formula & space group & case & functional & remark & result \\
\hline
AuMoV2 & - & (100)-oriented film, thickness: approx. 9 Å, indexing: ordered cell, substitution: Pt for outermost Au & r²SCAN & doubtful & net spin moment 0.4 Bohr magnetons per atom \\
Mo11V(001) & Immm & slab thickness = 6.6 Å & HSEsol & - & density of states within about 0.2 eV of the Fermi energy 0.696 states/eV per atom \\
RbSc5Se8 & C2/m & - & DFT-LDA & - & harmonic average of the effective mass of holes over crystal directions 0.325 m_e \\
Sr10TeSSe8 & Cmmm & - & r²SCAN & - & ΔH_mix relative to Sr5SSe4 (I4/mmm) and Sr5TeSe4 (I4/mmm) 4.692 meV per atom \\
CoTa2 & I4/mcm & Na-for-Ta substitution (Na(Ta)), 1 out of 16 & SevenNet-0 (machine-learned potential) & - & substitutional energy 3.2 eV \\
Ag4Zr4Si3Ge5 & I4mm & - & SOGGA & - & density of states within about 0.4 eV of the Fermi energy 0.401 states/eV per atom \\
Zr2BN & Cmcm & (001) surface, 8.0 Å film & HSE & - & density of states within about 0.2 eV of the Fermi energy 0.461 states/eV per atom \\
Mo4V3 & R-3 & Fe-for-Mo substitution (Fe(Mo)) (next to 2 Mo and 6 V), 1 out of 16 & GGA-PBEsol & - & density of states within about 0.4 eV of the Fermi energy 0.679 states/eV per atom \\
Ru2Sr3LiO9 & P-3 & Ca-for-Sr substitution (Ca(Sr)) (site 1 of 2), 1 out of 9 & r²SCAN & - & density of states within about 0.4 eV of the Fermi energy 0.580 states/eV per atom \\
Ca2AgAl7 & P4mm & neutral Ag vacancy, 40-atom cell, from the pure elements & SevenNet-l3i5 (machine-learned potential) & - & E_f 1.1 eV \\
Nb3ScYC4 & Cm & - & GGA-PBEsol & - & density of states within about 0.4 eV of the Fermi energy 0.349 states/eV per atom; ΔH_mix relative to Sc2Nb3C4 (C2/m) and Y2Nb3C4 (C2/m) 10.90 meV per atom \\
BaPb2C2O6F2 & R-3m & sheet, 3 layers & HSE & - & electron affinity (EA) 1.0 eV \\
Hg3S2Se & Cm & Ga-for-Hg substitution (Ga(Hg)) (next to 3 S and 1 Se), 1 out of 18 & r²SCAN & - & cell parameter a 7.368 Å; unit-cell parameter b 12.78 Å; c lattice constant 6.888 Å; avg. dopant–NN distance (4 neighbors) 2.357 Å; ΔV/V (per-atom volumes) -0.601 % \\
Mg3Y3Cu2Ga & P-62m & Cd substituting for Mg, 1 in 9 & HSE & - & density of states within about 0.4 eV of the Fermi energy 0.575 states/eV per atom \\
calcium ruthenium trioxide (CaRuO3) & R-3c & (11-20)-oriented surface, slab thickness = 5.5 Å & HSE & doubtful: it includes the strain energy of another functional's geometry & surface energy σ 1.3 J/m^2 \\
MoWS3Se & - & Br-for-Se substitution (Br(Se)) in a sheet, 1 out of 6 & rev-vdW-DF2 & doubtful: it includes the strain energy of another functional's geometry & substitutional energy 1.2 eV \\
AuAgIn & P3m1 & Zn substituting for In (site 4 of 4), 1 in 16 & GGA-PBEsol & - & density of states within about 0.4 eV of the Fermi energy 0.301 states/eV per atom \\
ζ′-SnAu5 & - & Zr-for-Sn substitution (Zr(Sn)), 1 out of 4 & GGA-PBEsol & - & substitutional energy -1.5 eV \\
Zn2Hg2S3Te & Pm & Sb-for-Te substitution (Sb(Te)) (next to 3 Hg and 1 Zn), 1 out of 4 & PBEsol+D3(BJ) & doubtful & total magnetic moment per cell 0.133 Bohr magnetons; largest local magnetic moment (spin contribution) 0.021 Bohr magnetons \\
Ni2PtFe3 & - & (110)-oriented film, thickness: approx. 7 Å, indexing: ordered cell, substitution: W for outermost Fe & HSE & - & computed energy gap 0.0 eV \\
WCoSrBaO6 & F-43m & neutral O self-interstitial (O(i)), supercell size: 40 atoms, reference: pure elements & OFR2 & not the ground state; doubtful: it includes the strain energy of another functional's geometry & E_f 0.6 eV \\
GaIn3ScN5(11-20) & R3m & slab thickness = 5.2 Å & rMS-RPBEl & - & electron affinity (EA) 3.7 eV \\
Ag2RhMg6(10-10) & P-3m1 & slab thickness = 8.0 Å & vdW-DF & - & work function Φ 3.3 eV \\
NiCoFe2 & R3m & - & HSE & doubtful: it includes the strain energy of another functional's geometry & E_f 0.0 eV per atom \\